CaPd4P3 (P4/mmm, No. 123) was studied in r2SCAN, where its absorptive part of the interband relative permittivity at 3 eV equals 10 and its absorptive part of the interband relative permittivity at 5 eV equals 6.2.

Within r2SCAN+rVV10, Y8GeTe4Se3 (R-3m, No. 166) is found to have an absorptive part of the interband relative permittivity at 3 eV of 5.2 and an absorptive part of the interband relative permittivity at 5 eV of 8.6.

Y2Ir12P7 (P-3, No. 147) was studied in r2SCAN, where its absorptive part of the interband relative permittivity at 3 eV equals 19 and its absorptive part of the interband relative permittivity at 5 eV equals 11.

WPdPt4 (Pmmm, No. 47) was studied in r2SCAN, where its absorptive part of the interband relative permittivity at 3 eV equals 20 and its absorptive part of the interband relative permittivity at 5 eV equals 6.5.

TaAu (P4/nmm, No. 129) was studied in r2SCAN, where its absorptive part of the interband relative permittivity at 3 eV equals 12 and its absorptive part of the interband relative permittivity at 5 eV equals 12.

Within r2SCAN, Sr2Pd3AgZn4 (P-4m2, No. 115) is found to have an absorptive part of the interband relative permittivity at 3 eV of 6.0 and an absorptive part of the interband relative permittivity at 5 eV of 2.9.

Within r2SCAN, CaCo4Ge6 (I-42m) is found to have an absorptive part of the interband relative permittivity at 0.5 eV of 25, an absorptive part of the interband relative permittivity at 0.75 eV of 13, an absorptive part of the interband relative permittivity at 1 eV of 7.6, an absorptive part of the interband relative permittivity at 1.25 eV of 9.3, an absorptive part of the interband relative permittivity at 1.5 eV of 14 and an absorptive part of the interband relative permittivity at 2 eV of 23.

Within r2SCAN+rVV10, Ba2Pd4AuBi3 (P-4m2, No. 115) is found to have an absorptive part of the interband relative permittivity at 3 eV of 8.0 and an absorptive part of the interband relative permittivity at 5 eV of 6.5.

Within r2SCAN, HfTa5C4 (C2/m, No. 12) is found to have an absorptive part of the interband relative permittivity at 0.5 eV of 45, an absorptive part of the interband relative permittivity at 0.75 eV of 36, an absorptive part of the interband relative permittivity at 1 eV of 29, an absorptive part of the interband relative permittivity at 1.25 eV of 26, an absorptive part of the interband relative permittivity at 1.5 eV of 25 and an absorptive part of the interband relative permittivity at 2 eV of 19.

Within r2SCAN, Y2Rh3Ge (R-3m, No. 166) is found to have an absorptive part of the interband relative permittivity at 3 eV of 12 and an absorptive part of the interband relative permittivity at 5 eV of 7.7.

ordered MoAs1.5P0.5 (Cm, No. 8) was studied in r2SCAN, where its absorptive part of the interband relative permittivity at 0.5 eV equals 18, its absorptive part of the interband relative permittivity at 0.75 eV equals 25, its absorptive part of the interband relative permittivity at 1 eV equals 19, its absorptive part of the interband relative permittivity at 1.25 eV equals 13, its absorptive part of the interband relative permittivity at 1.5 eV equals 11 and its absorptive part of the interband relative permittivity at 2 eV equals 16.

Ni2PtAu (P4/nmm, No. 129) was studied in r2SCAN, where its absorptive part of the interband relative permittivity at 3 eV equals 11 and its absorptive part of the interband relative permittivity at 5 eV equals 5.5.

La3HfPd12 (P4/mmm) was studied in r2SCAN, where its absorptive part of the interband relative permittivity at 3 eV equals 20 and its absorptive part of the interband relative permittivity at 5 eV equals 12.

Within r2SCAN, Cr2As (P4/nmm, No. 129) is found to have an absorptive part of the interband relative permittivity at 3 eV of 13 and an absorptive part of the interband relative permittivity at 5 eV of 10.

Within r2SCAN, TiCu4Zn (F-43m) is found to have an absorptive part of the interband relative permittivity at 3 eV of 10 and an absorptive part of the interband relative permittivity at 5 eV of 7.8.

Sc2CuSi3 (Fmmm, No. 69) was studied in r2SCAN, where its absorptive part of the interband relative permittivity at 3 eV equals 14 and its absorptive part of the interband relative permittivity at 5 eV equals 9.0.

PdAgZn14 (P4/mmm, No. 123) was studied in r2SCAN, where its absorptive part of the interband relative permittivity at 3 eV equals 11 and its absorptive part of the interband relative permittivity at 5 eV equals 3.5.

MgPd2Al (Fm-3m) was studied in r2SCAN, where its absorptive part of the interband relative permittivity at 0.5 eV equals 4.3, its absorptive part of the interband relative permittivity at 0.75 eV equals 2.3, its absorptive part of the interband relative permittivity at 1 eV equals 1.4, its absorptive part of the interband relative permittivity at 1.25 eV equals 1.1, its absorptive part of the interband relative permittivity at 1.5 eV equals 0.97 and its absorptive part of the interband relative permittivity at 2 eV equals 2.7.

Within r2SCAN+rVV10, Ba2CaPt4Bi3 (P-4m2, No. 115) is found to have an absorptive part of the interband relative permittivity at 3 eV of 11 and an absorptive part of the interband relative permittivity at 5 eV of 7.7.

Within r2SCAN, Ta8Tc (I4/mmm) is found to have an absorptive part of the interband relative permittivity at 3 eV of 19 and an absorptive part of the interband relative permittivity at 5 eV of 14.

Y3ScSn2C (Immm, No. 71) was studied in r2SCAN, where its absorptive part of the interband relative permittivity at 0.5 eV equals 20, its absorptive part of the interband relative permittivity at 0.75 eV equals 22, its absorptive part of the interband relative permittivity at 1 eV equals 18, its absorptive part of the interband relative permittivity at 1.25 eV equals 16, its absorptive part of the interband relative permittivity at 1.5 eV equals 16 and its absorptive part of the interband relative permittivity at 2 eV equals 21.

Y2Cu6Al (P-3m1, No. 164) was studied in r2SCAN, where its absorptive part of the interband relative permittivity at 3 eV equals 7.0 and its absorptive part of the interband relative permittivity at 5 eV equals 6.1.

Within r2SCAN, YZrPd2 (Amm2, No. 38) is found to have an absorptive part of the interband relative permittivity at 3 eV of 11 and an absorptive part of the interband relative permittivity at 5 eV of 9.2.

CeTcPH (P4/nmm, No. 129) was studied in r2SCAN, where its absorptive part of the interband relative permittivity at 0.5 eV equals 42, its absorptive part of the interband relative permittivity at 0.75 eV equals 30, its absorptive part of the interband relative permittivity at 1 eV equals 26, its absorptive part of the interband relative permittivity at 1.25 eV equals 25, its absorptive part of the interband relative permittivity at 1.5 eV equals 21 and its absorptive part of the interband relative permittivity at 2 eV equals 15.